[r²SCAN] interstitial H in amorphous In-Sn-Zn oxide (In:Sn:Zn = 4:1:1) (remark: a learned potential made the glass; not checked against measurements; the RPA puts such levels lower in energy; some of its traps are shallow in r2SCAN, and may ionise in a larger cell): standard deviation among samples of the (+1/-1) adiabatic transition level, each charge's most stable site = 0.08 eV
[r2SCAN ΔSCF on r2SCAN+rVV10 geometries] bare (110)-oriented tantalum surface, Al atom (in CH3Al; bonded to C, and to 4 Ta of the surface) of the adsorbed product of the step AlMe2* → AlMe* + Me* (earlier: AlMe3 monomer dissociates at its bond to Me), at a coverage of 0.81/nm² (remark: not checked against measurements; the product may have lower forms): core-level Al 2p3/2 binding-energy shift (relative to Al bonded to 3 C in gaseous AlMe3, after adding the adsorbate-free surface's work function) = -2.54 eV, initial-state part of the Al 2p3/2 shift (relative to Al bonded to 3 C in gaseous AlMe3, after adding the adsorbate-free surface's work function) = 1.23 eV, final-state (screening) part of the Al 2p3/2 shift (relative to Al bonded to 3 C in gaseous AlMe3, after adding the adsorbate-free surface's work function) = -3.77 eV
[r2SCAN+rVV10] polar orthorhombic ZrO2 (space group 29) with a cation-site Ti fraction of 12.5%, (001) film, ε_xx = ε_yy = -2%, single SQS cell (Zr28Ti4O64), lowest unconstrained switching pathway found, 32 f.u. switched: saddle-point volume per cation site = 32.48 Å3, computed band gap (at the transition state) = 3.39 eV
[rev-vdW-DF2] OH-terminated α-cristobalite SiO2(101) with 4.9 single Si-OH groups per nm², band of the Mo-S stretch of SH bonded to Mo (mixed with the Mo-Cl stretch of Cl bonded to Mo; one mode per cell) at the reacting site after the step O-MoCl4* + H2S → O-MoCl3(SH)* + HCl (earlier: MoCl5 binds at O-H and loses Cl as HCl), 1.6 nm² surface cell (remark: not checked against measurements; the product may have lower forms): infrared band strength per cell for out-of-plane polarisation = 1.0 km/mol
[RPBE//rev-vdW-DF2] the reaction MoH2Cp2* → MoHCp2* + H* on Mo(110) precovered with 11.4 H per nm², 1.75 nm² cell (remark: an adsorbate's ring lies on the surface, and has nearly left its metal; an adsorbed state may be short-lived): E_a from the adsorbed reactant = 0.15 eV
[rev-vdW-DF2 on r2SCAN+rVV10 geometries] isolated Zr atom on defective free-standing ML 1T-HfS2 (one V_S, upper S sublayer) (remark: the same calculation in r2SCAN+rVV10 missed its lab check; a site away from the opening is lower): depth of the deepest binding site below the free-atom energy (positive if bound) = 5.73 eV, ΔE_min (ref. adatom on pristine sheet) = -0.34 eV
[collision-limit rate theory on PBE0-D3(BJ)//ωB97X-D3(BJ)] CoCl2 + H2O2 → Co(OOH)Cl + HCl (gas-phase protonolysis) (remark: the same calculation in ωB97M-V missed its lab check on rates; no saddle was found, and the real rate may be far lower): log10 of an upper limit on the rate constant (cm³ molecule⁻¹ s⁻¹) at 100 °C in the high-pressure limit = -16.3, log10 of an upper limit on the rate constant (cm³ molecule⁻¹ s⁻¹) at 200 °C in the high-pressure limit = -14.7, log10 of an upper limit on the rate constant (cm³ molecule⁻¹ s⁻¹) at 300 °C in the high-pressure limit = -13.6, log10 of an upper limit on the rate constant (cm³ molecule⁻¹ s⁻¹) at 400 °C in the high-pressure limit = -12.8
[r²SCAN] zinc-blende aluminium arsenide, hydrogen interstitial paired with carbon replacing arsenic (H(i)–C(As)), charge -2, C2v symmetry, local vibrational mode: the 5th highest of 14: kinetic energy distribution (KED) fraction for the C atom in the defect = 0.78, kinetic energy distribution (KED) fraction for the more strongly contributing of 2 Al atoms located 1.98 Å from the defect C = 0.09, fraction of the mode's kinetic energy on an Al atom 1.98 Å from the defect's C (smaller fraction of 2 such atoms) = 0.09, kinetic energy distribution (KED) fraction for the H atom in the defect = 0.04, angle of the mode eigenvector to a ⟨110⟩ axis at the defect's carbon atom = 1 °